{"formula": "freestanding (100)-oriented tetragonal HfO2 (P42/nmc) thin film with a thickness of 8 cation layers", "case": "indices based on a 3.6 × 3.6 × 5.2 Å unit cell, -3% in-plane biaxial strain, no adsorbates", "xc": "PBEsol on r2SCAN+rVV10 geometries", "remark": "not checked against measurements; the film left that phase as it relaxed, and what it became depends on the search", "excess energy per surface area (mean of both faces, relative to the equally strained crystal) [J/m²]": 1.171, "energy relative to the bulk monoclinic (P21/c) phase without strain [meV per cation]": 512.1, "magnitude of the difference between its faces' vacuum levels [eV]": 0.00}
{"formula": "unsupported (011) nanosheet comprising 8 cationic layers of orthorhombic Pca21-ZrO2", "case": "polar axis ∥ c, 1 (O → NH)/38 Å² on each face, +/− faces defined by as-cut P", "xc": "r2SCAN on r2SCAN+rVV10 geometries", "remark": "not checked against measurements; the film left that phase as it relaxed, and what it became depends on the search", "excess energy per surface area (mean of both faces, relative to the crystal and free NH3 and H2O at 0 K) [J/m²]": 1.828, "energy relative to the bulk monoclinic (P21/c) phase and free NH3 and H2O at 0 K [meV per cation]": 589.5}
{"formula": "a free-standing (111) film of 2 cation layers cut from polar orthorhombic (Pca21) Hf0.5Zr0.5O2", "case": "polar axis c, Hf and Zr in alternate planes, in-plane lattice relaxed, with areas as cut, bare, faces named by its polarization as cut", "xc": "PBEsol on r2SCAN+rVV10 geometries", "remark": "not checked against measurements; the film left that phase as it relaxed, and what it became depends on the search", "excess energy per surface area (mean of both faces, relative to the crystal) [J/m²]": 0.866, "energy relative to the bulk monoclinic (P21/c) phase [meV per cation]": 668.7, "vacuum level at the polarization's positive face minus that at its negative face [eV]": -0.38}